Simulation summary

- Si(111), with one H on each top Si atom, etch step (*Si)2SiF2 + HCl(g) → (*Si)SiClF2 + *SiH (HCl breaking the Si-Si back bond; once the site has reacted with 1 HF), 1.15 nm² cell: ωB97M-V//r2SCAN+rVV10 (remark: r2SCAN+rVV10 missed its lab check on barriers) activation barrier (from the adsorbed state) 1.74 eV, transition-state energy (relative to the separated reactants) 1.54 eV, reverse barrier 2.34 eV